At the r²SCAN level, Au solute at the fcc Cu Σ5 (001) twist grain boundary (substituting on the most open Cu site, one solute atom per 0.64 nm²) (remark: this method missed its lab check) shows an energy of the segregated solute minus that of the solute on a substitutional site in bulk Cu of -0.55 eV.